DFT results

r2SCAN + transition-state theory with r2SCAN vibrations run on Al2Lu intermetallic in Fd-3m, Al-rich by 0.2 at.% (remark: this method missed its lab check on diffusion in compounds; a lower path may exist) finished: Arrhenius activation energy at 300 °C of the net-transport (not tracer) diffusivity of Lu = 1.69 eV, log10 of the net-transport (not tracer) diffusivity of Lu in cm²/s at 100 °C = -27.4, log10 of the net-transport (not tracer) diffusivity of Lu in cm²/s at 300 °C = -19.4, log10 of the net-transport (not tracer) diffusivity of Lu in cm²/s at 400 °C = -17.2, prefactor of the net-transport (not tracer) diffusivity of Lu = 3e-05 cm²/s, activation volume of the net-transport (not tracer) diffusivity of Lu = 1.21 atomic volumes
PBEsol + transition-state theory with r2SCAN vibrations run on LuSi in Cmcm, 0.2 at.% excess Lu (remark: the same calculation in r2SCAN missed its lab check on diffusion in compounds; a lower path may exist) finished: Arrhenius activation energy at 300 °C of the net-transport (not tracer) diffusivity of Lu (along b) = 3.96 eV, log10 of the net-transport (not tracer) diffusivity of Lu in cm²/s at 100 °C (along b) = -55.8, log10 of the net-transport (not tracer) diffusivity of Lu in cm²/s at 300 °C (along b) = -37.1, log10 of the net-transport (not tracer) diffusivity of Lu in cm²/s at 400 °C (along b) = -31.9
RPBE + transition-state theory with r2SCAN vibrations run on Al3Lu intermetallic in Pm-3m, Al-rich by 0.2 at.% (remark: the same calculation in r2SCAN missed its lab check on diffusion in compounds; a lower path may exist) finished: Arrhenius activation energy at 300 °C of the net-transport (not tracer) diffusivity of Lu = 3.08 eV, log10 of the net-transport (not tracer) diffusivity of Lu in cm²/s at 100 °C = -42.9, log10 of the net-transport (not tracer) diffusivity of Lu in cm²/s at 300 °C = -28.5, log10 of the net-transport (not tracer) diffusivity of Lu in cm²/s at 400 °C = -24.5